First-principles data

* HfSnW2N4O4 in Cm: PBE0@PBE calculated band gap Eg 3.44 eV
* PbSnOCl2 in Pmmn: SevenNet-0 (machine-learned potential) heat of formation -1.22 eV/atom
* Fe2CoNi5 in Pmmm, -0.8% (100) biaxial strain: GGA-PBE magnetic moment 1.28 μB per atom
* MnTeO3 in Pnma: r²SCAN largest local spin magnetic moment μ_spin 4.540 μB